{"formula": "Cu2In2SiS6", "sg": "Cc", "xc": "r2SCAN meta-GGA", "remark": "signs depend on the cell's orientation", "e31 component of the piezoelectric stress tensor [C/m2]": 0.05, "e32 component of the piezoelectric stress tensor [C/m2]": 0.15, "e33 component of the piezoelectric stress tensor [C/m2]": -0.44, "e35 component of the piezoelectric stress tensor [C/m2]": -0.07}